crystal, case, method, remark, result
ionizing collision of an electron with a free PF2Cl molecule producing PF2 + Cl⁺ + 2e, -, B2GP-PLYP-D3(BJ)//ωB97X-D3(BJ), not checked against measurements, thermodynamic threshold energy at 0 K 16.46 eV
isolated Mo adatom on Mo(110) with 0.25 ML of Ga substituted into the surface layer, -, r²SCAN+rVV10, the added element's arrangement is assumed, energy change when the adatom swaps with a surface atom -0.983 eV
the gas-phase dissociation BCl2(acac) → BCl2 + acac, acac: acetylacetonato, B2GP-PLYP-D3(BJ)//ωB97X-D3(BJ), not checked against measurements, bond dissociation energy (BDE) at 0 K 5.78 eV
gas-phase reaction In(dmap) + H2O → In(OH) + Hdmap, dmap: 1-dimethylamino-2-propoxo, PBE0-D3(BJ), not checked against measurements, 298 K reaction enthalpy 35.0 kJ mol⁻¹; reaction entropy at 298 K and 1 bar 24 J/(mol K)
"aq. H2O2 oxidation of In(OH)2(H2O)-SbH2 (In-Sb bond, InSb cluster model)", "3 further explicit waters, etchant at 1 mol/L, multistep oxidation", ωB97M-V/SMD//B3LYP-D4, "this method missed its lab check; probably too high, as this functional overestimates saddles with a long O-O bond; the metal has fewer neighbors than in many solids, so may react far more easily than its film; the metal may hold too few waters; ωB97M-V's barriers on metals are below measured ones", contribution of the gas-phase electronic energy to Δ‡G at T = 25 °C 118.4 kJ mol⁻¹; continuum solvation component of the Gibbs free energy barrier at 25 °C 5.2 kJ mol⁻¹; zero-point correction to the Gibbs free energy barrier at 25 °C -8.1 kJ mol⁻¹; finite-temperature enthalpy correction to the Gibbs free energy barrier (without ZPVE) at 25 °C 1.0 kJ mol⁻¹; entropy term (-TΔS) of the free energy barrier at 25 °C 1.4 kJ mol⁻¹
Y in place of Hf paired with a vacancy of O at the 180° domain wall on (100) in polar orthorhombic (Pca21) HfO2, "with the tetragonal pattern reversed and the polar layers in register, charge +1, defect at (0, 0, 0) and (-0.25, -0.25, 0.25) of the non-polar parent's cell, 3-fold O site, one defect per 51 Å² of wall", LDA on r²SCAN+rVV10 geometries, "not checked against measurements; uncorrected for its images' field, which can attract the wall", "defect energy offset between the two domains, magnitude 0.001 eV"
amorphous InZnO_x (In/Zn = 1/1), "O atom (bonded to 1 In and 3 Zn; 3.10 Å from the defect) at an O vacancy (charge 0; the missing O was bonded to 2 In and 2 Zn; nearest metals Zn at 1.6 Å, In at 2.0 Å, Zn at 2.1 Å, In at 2.3 Å and Zn at 3.4 Å)", LAK on r²SCAN geometries, such values missed their lab check; a learned potential made the glass; it may ionize in a larger cell, oxygen-17 quadrupolar coupling C_Q 1.43 MHz
reaction CN* → C* + N* on Ir(111) precovered with 7.8 CH per nm², 1.03 nm² cell, optB88-vdW//rev-vdW-DF2, "the same calculation in rev-vdW-DF2 missed its lab check on clean surfaces' barriers; the barrier may be too high, as the path starts above the reactants' lowest state", "forward activation barrier from the adsorbed reactant 3.23 eV; transition-state energy relative to the separately adsorbed products 1.85 eV; transition-state energy relative to that on the clean surface, both referenced to the gas phase 1.41 eV"
Si_3≡C• defect near the interface of SiO2 on the polar faces of 4H-SiC, "0.8 Å into the 4H-SiC from interface 2, the C face, (000-1), of 4H-SiC against SiO2, total charge 0, reaction: C-H + HCl → C-Cl + H2", r²SCAN+rVV10, one path at one site in one model; not checked against measurements, energy of the initial state with respect to a lone neutral passivated site and a free HCl molecule -0.07 eV; energy of the transition state with respect to a lone neutral passivated site and a free HCl molecule 6.06 eV; product-state energy referenced to the isolated neutral passivated defect and gaseous HCl 2.27 eV; asymptotic reaction energy (separated reactants to separated products) 2.31 eV
[ZnCl2(H2O)2] dissolved in water, "tetrahedral, singlet", ωB97M-V/SMD//B3LYP-D4 with no outer waters, -, WBI of the Zn-Cl bond 0.28; Zn–O(H2O) WBI 0.11
monoclinic gallium(III) oxide, "N_O center, charge 0, spin 1/2, on the O site with 3 Ga at a mean 1.87 Å, about Cs symmetry, nucleus: O with 3 Ga at 1.85 to 1.96 Å, 2.68 Å from the atom with the most spin", r²SCAN on HSE06 geometries, -, ¹⁷O nuclear quadrupole coupling e²Qq/h 5.38 MHz; Voronoi spin population of the atom 0.059 electrons
V_O + 2 F near the a-Al2O3/a-In3GaZn2O8 interface, 0.4 Å into the amorphous In3GaZn2O8 from interface 1, r2SCAN meta-GGA, one site in one model; a lower structure may be missing; not checked against measurements, "BE (positive if bound) vs. 2 separate interstitial F 5.9 Å into a-In3GaZn2O8, E_F set at the a-In3GaZn2O8 VBM 0.89 eV; E_bind (>0 if bound) with respect to 2 separate F_i at 5.9 Å inside a-In3GaZn2O8, E_F at the a-In3GaZn2O8 mid-gap 0.89 eV; dissociation energy into 2 separate interstitial F atoms 5.9 Å into amorphous In3GaZn2O8 (positive if bound), Fermi level at the conduction band minimum of amorphous In3GaZn2O8 0.89 eV"
4H-silicon carbide, "Mn_Si center, on the hexagonal site of Si, net spin 4 μB at charge -1 and 5 μB at charge -2", HISS + one-dimensional multiphonon theory with HSE06 coupling, "such values missed their lab check badly, and real capture can be far faster", "electron capture cross-section σ_n at 300 K via direct multiphonon emission, defect charge q = -1 before capture 2.4e-21 cm²"
O(2×2)/Ru(0001) surface with hcp-site O at 1/4 ML coverage, "Cl atom (in Cl3Ti; bonded to Ti, and to Ru of the surface; one of 2 alike) of reacted TiCl4 (split into Cl3Ti (on O and Ru) and Cl (on Ru)), coverage 0.99 per nm²", r²SCAN ΔSCF on r²SCAN+rVV10 geometries, not checked against measurements; other products may be lower, Cl 2p3/2 binding energy shift relative to Cl bonded to Ti in gas-phase TiCl4 (work function of the adsorbate-free surface added) -2.59 eV; initial-state part of BE(Cl 2p3/2) + Φ(adsorbate-free surface) − BE(2p3/2 of Ti-bonded Cl in TiCl4 gas) -0.21 eV; electronic relaxation part of the work-function-corrected chlorine 2p3/2 XPS shift vs. Cl attached to Ti in TiCl4 vapour (Φ of the adsorbate-free surface added) -2.38 eV
"wz-CoO(0001) with 5.7 bridging OH nm⁻², as a model of the native oxide on cobalt", "reaction Ru(EtCp)2 → C14H17Ru* + H* (by C-H scission; Ru(EtCp)2 = bis(ethylcyclopentadienyl)ruthenium) at a full inhibitor layer of aniline (bound by aniline + OH* → C6H6N* + H2O; 3.6 per nm²), 1.40 nm² cell, gas at 10 Pa", transition-state theory on r²SCAN+rVV10, "not checked against measurements; an unconfirmed saddle; other bonds change too; the product can fall back, so it assumes a further step that takes 1 s; with estimated vibrations", "log10 of the site-normalized net reaction rate in s⁻¹ at 150 °C, with competing channels neglected -20.7; log10 of the site-normalized net reaction rate in s⁻¹ at 250 °C, with competing channels neglected -19.5; log10 of the site-normalized net reaction rate in s⁻¹ at 350 °C, with competing channels neglected -18.6"
an O vacancy near the interface of amorphous Al2O3 on amorphous InGa3Zn2O8, "5.2 Å into the amorphous Al2O3 from interface 1, total charge +1, reaction: H in the O vacancy → the vacancy + H on a nearby anion", r²SCAN + transition-state theory with a kT/h prefactor, one path at one site in one model; not checked against measurements, log₁₀ of the forward reaction rate (s⁻¹) including zero-point energy at 125 °C -17.9; log₁₀ of the forward reaction rate (s⁻¹) including zero-point energy at 400 °C -5.1